4H-silicon carbide in P6₃mc, (N_C + O_C) complex, at two h-type C lattice sites, spin moment 1 μB in the +2 charge state and 0 μB in the +1 charge state, the +1 state being metastable rather than the lowest-energy form; DD-r2SCAN (remark: the pair isn't bound at some charges); (2+/+) double donor level above the valence band 2.00 eV; (2+/+) double donor level below the conduction band 1.50 eV